First-principles data

## Li2MnSnS4 (I-42m, No. 121)
PBE results
theoretical energy gap: 0.74 eV